Q: What does r²SCAN give for scandium on the hafnium site adjacent to tin on the hafnium site (ScHf–SnHf) in monoclinic hafnium oxide [P21/c]?
A: The E(−/3−) - E_VBM is 3.96 eV.

Q: What does r2SCAN with HSE06 band edges give for titanium on the tantalum site (TiTa) in BiTa7O19 [P-6c2] (site 12l at 0.03 0.33 0.16)?
A: The E(3+/2+) - E_VBM is 0.48 eV, the E_CBM - E(3+/2+) is 3.94 eV, the E(0/−) - E_VBM is 0.91 eV and the E_CBM - E(0/−) is 3.50 eV.

Q: What does r2SCAN with HSE06 band edges give for fluorine on the oxygen site (F_O) in CaZrV2O8 [I-4m2] (site 8i at 0.32 0 0.06) (remark: further charges may be stable)?
A: The E(+/0) - E_VBM is 3.02 eV and the E_CBM - E(+/0) is 0.96 eV.

Q: What does r²SCAN give for nitrogen on the oxygen site adjacent to an oxygen monovacancy (NO–VO) in monoclinic zirconia [P21/c] (remark: N_O–v_O(+6) may not be converged)?
A: The E(6+/4+) - E_VBM is 0.47 eV.

Task: estimate the DD-RSH-CAM result for Pb on Bi's site in rhombohedral BiAlO3 [R3c].
Answer: E(+/−) - E_VBM 1.47 eV and E_CBM - E(+/−) 3.22 eV

Task: estimate the r2SCAN with HSE06 band edges result for zinc on the copper site (ZnCu) in MgCuAs [P4/nmm] (remark: further charges may be stable).
Answer: E(+/0) - E_VBM 0.22 eV and E_CBM - E(+/0) 0.01 eV

Q: What does r2SCAN with HSE06 band edges give for fluorine on the oxygen site (FO) in double perovskite lanthanum zinc titanate (site 4e at 0.34 0.22 0.04) (remark: further charges may be stable)?
A: The E(+/0) - E_VBM is 3.89 eV and the E_CBM - E(+/0) is 0.80 eV.

Task: estimate the DD-RSH-CAM result for Si on Al's site in GaAl2As3 [Cc] (site 4a at 0.0 0.25 0.5).
Answer: E(+/0) - E_VBM 2.12 eV and E_CBM - E(+/0) 0.04 eV

Task: estimate the r²SCAN result for aluminum on the zinc site adjacent to aluminum on the zinc site (AlZn–AlZn) in zinc blende ZnS.
Answer: E(2+/0) - E_VBM 2.52 eV

Q: What does r2SCAN with HSE06 band edges give for S vacancy in MgIn2S4 [Fd-3m] (remark: further charges may be stable)?
A: The E(2+/0) - E_VBM is 1.97 eV and the E_CBM - E(2+/0) is 0.78 eV.

Task: estimate the HSE result for gallium on the titanium site (GaTi) in barium hexafluorotitanate [R-3m] (remark: further charges may be stable).
Answer: E(0/−) - E_VBM 1.35 eV and E_CBM - E(0/−) 5.36 eV

Task: estimate the HSE result for interstitial H in InAsS4 [I-4].
Answer: E(+/−) - E_VBM 1.76 eV and E_CBM - E(+/−) 1.18 eV